Formula & Space group & Theory & Mean Bader charge (Sr) [e] & Mean Bader charge (Mg) [e] & Mean Bader charge (Ni) [e] & Mean Bader charge (In) [e] \\
\hline
Sr2MgNiIn6 & P-3m1 & r2SCAN & 1.34 & 1.45 & -0.64 & -0.58 \\